{"formula": "LiSb3O8", "sg": "P21/c", "case": "Mg substituting for Li, 1 in 4", "xc": "DFT (PBEsol)", "substitution energy E_sub [eV]": -1.61}
{"formula": "TiPdNiGa", "sg": "F-43m, cubic", "case": "(110) surface, 4.2-Å-thick slab", "xc": "DFT (PBEsol)", "workfunction [eV]": 4.40}
{"formula": "Sc2InN3", "sg": "C2/c", "case": "neutral In-on-Sc antisite (site 2 of 2), 36-atom cell", "xc": "r²SCANh", "calculated max. energy gap near EF [eV]": 2.647, "calculated electronic gap between occupied and empty levels [eV]": 2.647}
{"formula": "RhGeTe", "sg": "Pbca", "case": "(100) surface, 9.5 Å film", "xc": "r2SCAN meta-GGA", "surface energy γ [J/m^2]": 1.09}
{"formula": "In4Sb4SeS3", "sg": "Cm", "xc": "OFR2", "hole effective mass mh* harmonically averaged over directions [m_e]": 1.028}
{"formula": "Zr6N5", "sg": "C2/m, monoclinic", "case": "(110) surface, 9.3-Å-thick slab", "xc": "HISS", "calculated energy band gap [eV]": 0.00}
{"formula": "ZrPd2Zn2", "case": "slab model of the (100) surface, thickness: approx. 11 Å, indexing: ordered cell", "xc": "r2SCAN meta-GGA", "D(E) averaged from about 0.2 eV below to about 0.2 eV above EF [states/eV per atom]": 0.669}
{"formula": "V2Sn2S3Se5", "sg": "Cm", "case": "sheet, 1 layer", "xc": "rVV10", "D(E) averaged from about 0.2 eV below to about 0.2 eV above EF [states/eV per atom]": 0.419, "spin polarization ratio near the Fermi energy [%]": -11.84, "max. atomic spin moment ms [μ_B]": 0.764}
{"formula": "HfNb2Ga3", "sg": "P2/m, monoclinic", "xc": "DFT (PBEsol)", "cell volume per atom [Å^3/atom]": 16.5}
{"formula": "V3B2", "sg": "P4/mbm, tetragonal", "case": "(101) surface, 5.3-Å-thick slab", "xc": "r2SCAN meta-GGA", "workfunction [eV]": 3.83}
{"formula": "SrZn2GeSi", "sg": "I4mm", "case": "neutral Sr vacancy, 25-atom cell", "xc": "rev-vdW-DF2", "D(E) averaged from about 0.4 eV below to about 0.4 eV above EF [states/eV per atom]": 0.230}
{"formula": "PtAuB2", "sg": "F222, orthorhombic", "xc": "r2SCAN meta-GGA", "real part of the complex refractive index at 589 nm": 1.971, "k (193 nm)": 1.815}
{"formula": "Zr2Si", "sg": "I4/mcm", "case": "Zn substituting for Zr, 1 in 16", "xc": "r2SCAN meta-GGA", "lattice parameter along the a axis [Å]": 6.610, "cell length c [Å]": 5.273, "average distance from the impurity site to the 15 nearest atoms [Å]": 3.212, "ΔV_atom/V_atom [%]": -0.987}
{"formula": "MnFe3PtNi3", "sg": "P4mm, tetragonal", "case": "(110) surface, 3.7-Å-thick slab", "xc": "HSE06 hybrid DFT", "remark": "doubtful: it includes the strain energy of another functional's geometry", "surface energy γ [J/m^2]": 1.89}
{"formula": "CsRb2Ag3Bi2", "sg": "R-3m", "xc": "SCAN+rVV10", "hole effective mass mh* harmonically averaged over directions [m_e]": 0.518}
{"formula": "Au6Cu5", "sg": "Immm, orthorhombic", "case": "(001) surface, 5.9-Å-thick slab", "xc": "HSEsol", "calculated energy band gap [eV]": 0.00}
{"formula": "RuRh3", "sg": "I4/mmm, tetragonal", "xc": "PET-OMat-S (machine-learned potential)", "formation energy from the elements [eV per atom]": 0.03}
{"formula": "CrNi4", "sg": "I4/m, tetragonal", "case": "(110) surface, 11.7-Å-thick slab", "xc": "r2SCAN meta-GGA", "average nearest-neighbour interatomic distance [Å]": 2.401, "film thickness (nucleus to nucleus) [Å]": 10.72, "shortest nearest-neighbor distance [Å]": 2.365}
{"formula": "WCo5Pt6", "sg": "Cmmm, orthorhombic", "case": "(010) surface, 5.7-Å-thick slab", "xc": "EAM (force field)", "surface energy γ [J/m^2]": 2.31}
{"formula": "MnFe4PtNi4", "sg": "P4mm", "case": "(110) surface, 5.4 Å film", "xc": "DFT (PBEsol)", "average nearest-neighbour interatomic distance [Å]": 2.448, "film thickness (nucleus to nucleus) [Å]": 4.204, "shortest nearest-neighbor distance [Å]": 2.398}
{"formula": "SnPb5S3Te2Se", "sg": "Cm, monoclinic", "xc": "M11", "calculated energy band gap [eV]": 5.57}
{"formula": "Sc3AsTe3", "sg": "P21/m, monoclinic", "xc": "HSE12s", "D(E) averaged from about 0.4 eV below to about 0.4 eV above EF [states/eV per atom]": 0.098}
{"formula": "Sn3GeSi2", "sg": "Cm, monoclinic", "case": "neutral Ge_{Sn} defect (next to 1 Ge and 3 Sn), 36-site supercell", "xc": "r²SCAN+SOC", "D(E) averaged from about 0.4 eV below to about 0.4 eV above EF [states/eV per atom]": 0.054}
{"formula": "InGa4AlN6", "sg": "P3, trigonal", "xc": "HSE06 hybrid DFT", "calculated energy band gap [eV]": 3.02}